crystal; space group; system; theory; remark; result
orthorhombic TiFeAl(110) slab; Cmcm, #63; -; PBEsol; -; work function 4.5 eV
cubic Co₂Pd₆B; Fm3̄m, #225; -; r²SCAN; -; "shear modulus 54 GPa; Young's modulus 147 GPa"
monoclinic MnSnVO₆; P2₁/c, #14; -; r2SCAN+U; -; computed least direct gap 0.96 eV
trigonal TaVSbTe₆; P3, #143; -; r2SCAN+rVV10; -; "density 7.03 g/cm³; energy above competing phases 48 meV/atom; cohesive energy 3.77 eV/atom; states at Fermi level 0.34 per eV per atom"
rhombohedral Fe₃GaC; R3̄m, #166; -; r²SCAN; -; "shear modulus 79 GPa; Young's modulus 203 GPa"
rhombohedral Mn₄Cu₃Sn; R3̄m, #166; -; r²SCAN; -; "shear modulus 43 GPa; Young's modulus 112 GPa"
CuMnVO4; Pnma; (210) surface; r2SCAN+U+rVV10; perhaps lowered by a distortion; surface energy 0.7 J/m2
IrIn2; Fm-3m; -; the RPA on formation and cohesion (on r2SCAN's orbitals); -; cohesive energy by the RPA 4.28 eV per atom
tetragonal Ba₂Sm₂Fe₄O₁₁; P4/mmm, #123; -; HSE06; 4f levels left out; computed band gap 2.8 eV
Ba2Fe6O11; P321; -; r2SCAN+U; -; computed band gap 3.1 eV
Mg2HfRh3; P-3m1; -; r²SCAN; -; "density 9.59 g/cm³; energy above competing phases 5 meV/atom; cohesive energy 5.17 eV/atom; states at Fermi level 0.28 per eV per atom"
In2SiTe5; P42/m; -; r2SCAN+rVV10; -; "density 5.23 g/cm³; energy above competing phases 52 meV/atom; cohesive energy 3.10 eV/atom"
Al3O4; C2/c; -; r²SCAN; -; "density 3.82 g/cm³; energy above competing phases 138 meV/atom; cohesive energy 6.18 eV/atom"
RhNbF8; P2221; -; r2SCAN+rVV10; -; volume 12 Å³/atom
monoclinic GeSiON₂; Cm, #8; -; r²SCAN; -; bulk modulus 118 GPa
EuTiCr3As5; P63/mmc; -; r²SCAN; -; energy of formation -0.7 eV/atom
monoclinic Ir₂AsO₅; C2/m, #12; -; r2SCAN+rVV10; -; "largest atomic moment 0.28 μB; magnetisation 0.00 T; lead of parallel spins over the best other order -30 meV per magnetic atom"
tetragonal MgMn₂Pd₃; P4/mmm, #123; -; r²SCAN; -; volume 15 Å³/atom
tetragonal BaCu₄O₅; I4/mmm, #139; -; r²SCAN; -; volume 14 Å³/atom
monoclinic AgRuS₃; P2₁, #4; spin-unpolarized; r2SCAN+rVV10; -; volume 17 Å³/atom
rhombohedral lithium superoxide (LiO₂); R3̄m, #166; (011̄2) slab; r²SCAN; -; surface energy 0.4 J/m2
orthorhombic Bi₂MoO₆; Cmce, #64; -; G0W0 from r2SCAN (with r2SCAN's spin-orbit coupling added); -; "computed least direct gap by G0W0 with spin-orbit coupling 1.07 eV; computed excess of the least direct gap over the band gap by G0W0 with spin-orbit coupling 0.00 eV"
cubic Sr₂GeTcO₆; Fm3̄m, #225; -; r²SCAN; -; energy of formation -2.4 eV/atom
tetragonal FeAu₃As; I4/mmm, #139; -; r2SCAN+rVV10; -; "largest atomic moment 2.55 μB; magnetisation 0.00 T; size of the spin polarisation at Fermi level 0.00 %; lead of parallel spins over the best other order -165.1 meV per magnetic atom"
MnAl2Sn; P1; -; r²SCAN; -; volume 20 Å³/atom
monoclinic Cu₂RuO₄; P2/m, #10; -; r²SCAN; -; "density 6.46 g/cm³; energy above competing phases 42 meV/atom; cohesive energy 4.55 eV/atom; states at Fermi level 0.19 per eV per atom"
monoclinic Li₈Mn₃Ge₄O₁₅; Cm, #8; -; r2SCAN+U; -; volume 11 Å³/atom
tetragonal LaIrAs; I4₁md, #109; -; revTPSS; -; "density 10.36 g/cm³; states at Fermi level 0.54 per eV per atom"
monoclinic Pd₂C; C2/m, #12; -; r²SCAN; -; energy of formation 0.1 eV/atom
orthorhombic MnFe(PO₄)₂; Pmc2₁, #26; -; r2SCAN+U; -; "shear modulus 47 GPa; Young's modulus 111 GPa"
monoclinic MnWO₃(SeO₄); P2₁/c, #14; -; HSE06+D3; -; volume 13 Å³/atom
monoclinic La₂FeS₄; P2₁/c, #14; -; r2SCAN+rVV10; -; "largest atomic moment 3.18 μB; magnetisation 0.00 T; lead of parallel spins over the best other order -9 meV per magnetic atom"